Computed values

Formula	Space group	Theory	Result
SrFe(AsO4)2	C2/m	r2SCAN+U	elastic stiffness constant C46 27.7 GPa
C10H7N3O5Zn	Cc	r2SCAN+rVV10	elastic stiffness constant C44 11.8 GPa; elastic stiffness constant C55 22.7 GPa; elastic stiffness constant C66 11.1 GPa; elastic stiffness constant C15 7.4 GPa; elastic stiffness constant C25 -3.7 GPa; elastic stiffness constant C35 5.6 GPa
TlTcF6	R-3m	r2SCAN	elastic stiffness constant C11 32.5 GPa; elastic stiffness constant C12 22.6 GPa; elastic stiffness constant C13 7.3 GPa; elastic stiffness constant C33 42.6 GPa; elastic stiffness constant C44 4.1 GPa; elastic stiffness constant C14 -2.3 GPa
LaRu6Ge3Si	P-6m2	r2SCAN	elastic stiffness constant C11 314 GPa; elastic stiffness constant C12 135 GPa; elastic stiffness constant C13 159 GPa; elastic stiffness constant C33 287 GPa; elastic stiffness constant C44 111 GPa
MgRh7	Fm-3m	r2SCAN	elastic stiffness constant C11 361 GPa; elastic stiffness constant C12 183 GPa; elastic stiffness constant C44 170 GPa
CsMgAuS2	Cmme	r2SCAN+rVV10	elastic stiffness constant C11 54.5 GPa; elastic stiffness constant C12 9.6 GPa; elastic stiffness constant C13 17.8 GPa; elastic stiffness constant C22 46.7 GPa; elastic stiffness constant C23 25.3 GPa; elastic stiffness constant C33 45.4 GPa
R-diniobium pentoxide	C2/m	r2SCAN	elastic stiffness constant C44 53.1 GPa; elastic stiffness constant C55 53.4 GPa; elastic stiffness constant C66 25.4 GPa; elastic stiffness constant C15 -0.5 GPa; elastic stiffness constant C25 -5.5 GPa; elastic stiffness constant C35 4.1 GPa
Sc2Pd2Ga	C2/c	r2SCAN	elastic stiffness constant C46 6.8 GPa
ScAl7N8	Cm	r2SCAN	elastic stiffness constant C44 109 GPa; elastic stiffness constant C55 109 GPa; elastic stiffness constant C66 110 GPa; elastic stiffness constant C15 -1.8 GPa; elastic stiffness constant C25 4.1 GPa; elastic stiffness constant C35 -0.3 GPa
Pt2AuZn6	C2/m	r2SCAN	elastic stiffness constant C46 7.2 GPa
Y2AlGe6	C2/m	r2SCAN	elastic stiffness constant C46 1.0 GPa
potassium nickel phosphate (KNiPO4)	Pna2_1	r2SCAN+U	elastic stiffness constant C11 90.3 GPa; elastic stiffness constant C12 44.8 GPa; elastic stiffness constant C13 35.2 GPa; elastic stiffness constant C22 87.8 GPa; elastic stiffness constant C23 46.2 GPa; elastic stiffness constant C33 99.8 GPa
ScAuAl	P-62m	r2SCAN	elastic stiffness constant C11 182 GPa; elastic stiffness constant C12 61.1 GPa; elastic stiffness constant C13 114 GPa; elastic stiffness constant C33 115 GPa; elastic stiffness constant C44 80.0 GPa
SmRh2	Fd-3m	r2SCAN	elastic stiffness constant C11 219 GPa; elastic stiffness constant C12 132 GPa; elastic stiffness constant C44 74.1 GPa
Y3RhIr2In3	P-62m	r2SCAN	elastic stiffness constant C11 165 GPa; elastic stiffness constant C12 92.9 GPa; elastic stiffness constant C13 96.7 GPa; elastic stiffness constant C33 138 GPa; elastic stiffness constant C44 49.7 GPa
C7H17EuO11	P-1	r2SCAN+rVV10	elastic stiffness constant C45 -0.1 GPa; elastic stiffness constant C46 -3.5 GPa; elastic stiffness constant C56 0.0 GPa
CdSe2O5	C2/c	r2SCAN	elastic stiffness constant C44 7.4 GPa; elastic stiffness constant C55 8.9 GPa; elastic stiffness constant C66 30.5 GPa; elastic stiffness constant C15 1.1 GPa; elastic stiffness constant C25 0.8 GPa; elastic stiffness constant C35 -0.2 GPa
Y4AlSe2	Cmcm	r2SCAN+rVV10	elastic stiffness constant C44 18.7 GPa; elastic stiffness constant C55 38.9 GPa; elastic stiffness constant C66 64.5 GPa
CoAlSi	P2_1/m	r2SCAN	elastic stiffness constant C46 -16.8 GPa
Ca2FePt3Si4	P-4m2	r2SCAN	elastic stiffness constant C11 190 GPa; elastic stiffness constant C12 73.1 GPa; elastic stiffness constant C13 107 GPa; elastic stiffness constant C33 185 GPa; elastic stiffness constant C44 57.6 GPa; elastic stiffness constant C66 32.1 GPa
LaMnIn5	P4/mmm	r2SCAN	elastic stiffness constant C11 95.5 GPa; elastic stiffness constant C12 20.6 GPa; elastic stiffness constant C13 40.8 GPa; elastic stiffness constant C33 96.9 GPa; elastic stiffness constant C44 32.7 GPa; elastic stiffness constant C66 29.6 GPa
WCo3	I4/mmm	r2SCAN	elastic stiffness constant C11 381 GPa; elastic stiffness constant C12 223 GPa; elastic stiffness constant C13 202 GPa; elastic stiffness constant C33 416 GPa; elastic stiffness constant C44 187 GPa; elastic stiffness constant C66 212 GPa
GeAsS	Pnna	r2SCAN+rVV10	elastic stiffness constant C44 9.6 GPa; elastic stiffness constant C55 11.5 GPa; elastic stiffness constant C66 50.3 GPa
Y3Pt4Al7	C2/m	r2SCAN	elastic stiffness constant C46 -1.5 GPa
Sr2Pd6Bi	C2/m	r2SCAN	elastic stiffness constant C44 20.8 GPa; elastic stiffness constant C55 38.0 GPa; elastic stiffness constant C66 27.5 GPa; elastic stiffness constant C15 3.4 GPa; elastic stiffness constant C25 -6.6 GPa; elastic stiffness constant C35 5.8 GPa
Sr3CuNb2O9	C2/m	r2SCAN	elastic stiffness constant C11 211 GPa; elastic stiffness constant C12 98.7 GPa; elastic stiffness constant C13 85.1 GPa; elastic stiffness constant C22 290 GPa; elastic stiffness constant C23 105 GPa; elastic stiffness constant C33 275 GPa
Y4SbAsSe2	P2/m	r2SCAN+rVV10	elastic stiffness constant C44 67.1 GPa; elastic stiffness constant C55 65.8 GPa; elastic stiffness constant C66 51.2 GPa; elastic stiffness constant C15 -24.1 GPa; elastic stiffness constant C25 22.9 GPa; elastic stiffness constant C35 0.8 GPa
Ag2SnAsTe4	P2/m	r2SCAN+rVV10	elastic stiffness constant C44 33.4 GPa; elastic stiffness constant C55 33.0 GPa; elastic stiffness constant C66 29.7 GPa; elastic stiffness constant C15 -12.7 GPa; elastic stiffness constant C25 12.1 GPa; elastic stiffness constant C35 0.2 GPa
Ca5Al3	I4/mcm	r2SCAN	elastic stiffness constant C11 47.9 GPa; elastic stiffness constant C12 25.1 GPa; elastic stiffness constant C13 22.8 GPa; elastic stiffness constant C33 39.3 GPa; elastic stiffness constant C44 23.9 GPa; elastic stiffness constant C66 29.6 GPa
Fe2O2(TeO3)	P21/c	r2SCAN+U	elastic stiffness constant C46 0.5 GPa
C18H20CuN2O4	P-1	r2SCAN+rVV10	elastic stiffness constant C11 28.9 GPa; elastic stiffness constant C12 14.3 GPa; elastic stiffness constant C13 4.2 GPa; elastic stiffness constant C22 18.6 GPa; elastic stiffness constant C23 7.7 GPa; elastic stiffness constant C33 26.4 GPa
Sr2Pt2GaSn3	Cm	r2SCAN	elastic stiffness constant C44 55.8 GPa; elastic stiffness constant C55 21.8 GPa; elastic stiffness constant C66 23.4 GPa; elastic stiffness constant C15 -3.6 GPa; elastic stiffness constant C25 0.1 GPa; elastic stiffness constant C35 -0.8 GPa